DFT results

At the r²SCAN level, CaNi4Al8 in C2/m shows a near-Fermi-level density of states (DOS, window half-width ≈ 0.4 eV) of 0.317 states/eV per atom.
At the HSE level, NiPtCo$_2$Fe$_2$ (10$\bar{1}$0) in #164 (t$_{film}$ = 14.0 Å) shows a calculated VBM–CBM gap of 0.00 eV.
At the GGA-PBEsol level, Co$_3$V (111) in #221 (t$_{film}$ = 6.0 Å) (remark: doubtful) shows a near-Fermi-level density of states (DOS, window half-width ≈ 0.2 eV) of 1.165 states/eV per atom, a spin polarisation near the Fermi level of -68.23 % and a maximum spin magnetic moment on a single atom of 1.156 μB.
At the r²SCAN level, ZrHfN$_2$O in #107 (remark: doubtful) shows an electron band mass of 0.36 m_e.
At the r²SCAN level, CuAgSc$_4$ (110) in #123 (t$_{film}$ = 4.6 Å) (remark: doubtful) shows a near-Fermi-level density of states (DOS, window half-width ≈ 0.2 eV) of 0.900 states/eV per atom and a maximum spin magnetic moment on a single atom of 0.019 μB.
According to r²SCAN, ordered Hf$_{0.2}$Ti$_{0.8}$N (010) in #71 (t$_{film}$ = 4.3 Å) has an average nearest-neighbor distance of 2.079 Å, a slab thickness d between the centres of the outermost atoms of 2.383 Å and a closest atom–atom distance of 2.070 Å.
At the HISS level, ZnCd$_2$Se$_3$ (11$\bar{2}$0) in #156 (t$_{film}$ = 6.3 Å) shows a conduction band minimum below the vacuum level of 3.68 eV.
At the WC level, Al$_{\mathrm{Zn}}$ in Zn$_3$Rh$_2$Y in #191 (substitution level 1/18) shows a near-Fermi-level density of states (DOS, window half-width ≈ 0.4 eV) of 0.646 states/eV per atom.
According to LDA, a nanosheet of ordered PtS$_{1.5}$Se$_{0.5}$ in #12 (2-layer-thick film) has an ionisation energy of 5.93 eV.
At the GGA-PBEsol level, Ba$_3$GeO (100) in #62 (t$_{film}$ = 15.1 Å) shows a conduction band minimum below the vacuum level of 1.66 eV.
At the r²SCAN level, the (100) surface of LaGa3Al in I4mm (9.0 Å film) shows an E$_{vac}$ − E$_F$ of 3.85 eV.
According to HSE, GaY$_2$Ge$_2$ in #12 has a V/N of 21.5 Å3/atom.